First-principles data

## baddeleyite-type hafnia, Sc substituting for Hf adjacent to Mg substituting for Hf (ScHf–MgHf), lowest-energy configuration for each charge state
DD-r2SCAN results
remark: not checked against measurements
relaxation volume (charge 0): 1.9 Å³

## α-Al2O3 [R-3c], C on Al's site next to La on Al's site, in its lowest form at each charge
DD-r2SCAN results
remark: not checked against measurements
relaxation volume (charge +1, Fermi level at the valence band top): 19.6 Å³
relaxation volume (charge +1, Fermi level at the conduction band bottom): 27.7 Å³
slope of the formation energy with tensile biaxial strain in the (001) plane (charge +1, Fermi level at the valence band top): -436 meV/%
slope of the formation energy with tensile strain under uniaxial stress along [100] (charge +1, Fermi level at the valence band top, minimum over orientations): -190 meV/%
slope of the formation energy with tensile strain under uniaxial stress along [100] (charge +1, Fermi level at the valence band top, maximum over orientations): -123 meV/%

## bromellite (beryllium oxide), O vacancy adjacent to F substituting for O (VO–FO), lowest-energy configuration for each charge state
DD-r2SCAN results
remark: not checked against measurements
relaxation volume (charge -1, Fermi level at the valence band top): 4.4 Å³
relaxation volume (charge -1, Fermi level at the conduction band bottom): -3.7 Å³
slope of the formation energy with tensile biaxial strain in the (001) plane (charge -1, Fermi level at the valence band top): 44 meV/%
slope of the formation energy with tensile strain under uniaxial stress along [100] (charge -1, Fermi level at the valence band top, minimum over orientations): 16 meV/%
slope of the formation energy with tensile strain under uniaxial stress along [100] (charge -1, Fermi level at the valence band top, maximum over orientations): 17 meV/%

## beta-Si3N4 [P63/m], Ge on Si's site next to O on N's site, in its lowest form at each charge
DD-r2SCAN results
remark: not checked against measurements
relaxation volume (charge +1, Fermi level at the valence band top): 2.7 Å³
relaxation volume (charge +1, Fermi level at the conduction band bottom): 4.9 Å³
slope of the formation energy with tensile biaxial strain in the (001) plane (charge +1, Fermi level at the valence band top): -65 meV/%
slope of the formation energy with tensile strain under uniaxial stress along [100] (charge +1, Fermi level at the valence band top, minimum over orientations): -27 meV/%
slope of the formation energy with tensile strain under uniaxial stress along [100] (charge +1, Fermi level at the valence band top, maximum over orientations): -9 meV/%

## ZnTe [F-43m], vacancy of Te next to interstitial H, in its lowest form at each charge
DD-r2SCAN results
remark: not checked against measurements
relaxation volume (charge +1, Fermi level at the valence band top): -0.3 Å³
relaxation volume (charge +1, Fermi level at the conduction band bottom): 16.6 Å³
slope of the formation energy with tensile biaxial strain in the (001) plane (charge +1, Fermi level at the valence band top, minimum over orientations): -26 meV/%
slope of the formation energy with tensile biaxial strain in the (001) plane (charge +1, Fermi level at the valence band top, maximum over orientations): 54 meV/%
slope of the formation energy with tensile strain under uniaxial stress along [110] (charge +1, Fermi level at the valence band top, minimum over orientations): -17 meV/%
slope of the formation energy with tensile strain under uniaxial stress along [110] (charge +1, Fermi level at the valence band top, maximum over orientations): 70 meV/%

## wurtzite GaN [P63mc], Ca on Ga's site next to Zn on Ga's site, in its lowest form at each charge
DFT (r2SCAN) results
remark: not checked against measurements
relaxation volume (charge -1, Fermi level at the valence band top): 11.9 Å³
relaxation volume (charge -1, Fermi level at the conduction band bottom): 6.2 Å³
slope of the formation energy with tensile biaxial strain in the (001) plane (charge -1, Fermi level at the valence band top): -247 meV/%
slope of the formation energy with tensile strain under uniaxial stress along [100] (charge -1, Fermi level at the valence band top, minimum over orientations): -84 meV/%
slope of the formation energy with tensile strain under uniaxial stress along [100] (charge -1, Fermi level at the valence band top, maximum over orientations): -83 meV/%

## wurtzite AlN [P63mc], B on Al's site next to Hf on Al's site, in its lowest form at each charge
DFT (r2SCAN) results
remark: not checked against measurements
relaxation volume (charge +1, Fermi level at the valence band top): -2.3 Å³
relaxation volume (charge +1, Fermi level at the conduction band bottom): 4.4 Å³
slope of the formation energy with tensile biaxial strain in the (001) plane (charge +1, Fermi level at the valence band top): 93 meV/%
slope of the formation energy with tensile strain under uniaxial stress along [100] (charge +1, Fermi level at the valence band top, minimum over orientations): 21 meV/%
slope of the formation energy with tensile strain under uniaxial stress along [100] (charge +1, Fermi level at the valence band top, maximum over orientations): 41 meV/%

## cubic carbon [Fd-3m], substitutional Si adjacent to substitutional Be (SiC–BeC), lowest-energy configuration for each charge state
DFT (r2SCAN) results
relaxation volume (charge -1, Fermi level at the valence band top): 11.5 Å³
relaxation volume (charge -1, Fermi level at the conduction band bottom): 10.7 Å³
slope of the formation energy with tensile biaxial strain in the (001) plane (charge -1, Fermi level at the valence band top): -579 meV/%
slope of the formation energy with tensile strain under uniaxial stress along [110] (charge -1, Fermi level at the valence band top, minimum over orientations): -353 meV/%
slope of the formation energy with tensile strain under uniaxial stress along [110] (charge -1, Fermi level at the valence band top, maximum over orientations): -218 meV/%

## monoclinic gallium(III) oxide, Mg substituting for Ga adjacent to Ca substituting for Ga (MgGa–CaGa), lowest-energy configuration for each charge state
HSEsol results
remark: the pair may not be bound; not checked against measurements
relaxation volume (charge -2, Fermi level at the valence band top): 15.9 Å³
relaxation volume (charge -2, Fermi level at the conduction band bottom): 1.7 Å³
slope of the formation energy with tensile biaxial strain in the (001) plane (charge -2, Fermi level at the valence band top): -296 meV/%
slope of the formation energy with tensile strain under uniaxial stress along [100] (charge -2, Fermi level at the valence band top): -68 meV/%

## cubic niobium [Im-3m], vacancy adjacent to substitutional Ru (VNb–RuNb), lowest-energy state along the hop path
DFT (PBEsol) results
remark: this method missed its lab check
relaxation volume: -12.8 Å³

## monoclinic zirconium dioxide, La substituting for Zr adjacent to C substituting for O (LaZr–CO), lowest-energy configuration for each charge state
DFT (r2SCAN) results
remark: not checked against measurements
relaxation volume (charge +3, Fermi level at the valence band top): 9.4 Å³
relaxation volume (charge +3, Fermi level at the conduction band bottom): 9.7 Å³
slope of the formation energy with tensile biaxial strain in the (001) plane (charge +3, Fermi level at the valence band top): -264 meV/%
slope of the formation energy with tensile strain under uniaxial stress along [100] (charge +3, Fermi level at the valence band top): 30 meV/%

## hexagonal hafnium diboride [P6/mmm], Oᵢ migration, highest-energy TS for 3D migration, O neighbors: 2 B
DFT (r2SCAN) results
remark: rough, from a coarse k-mesh
relaxation volume: 11.2 Å³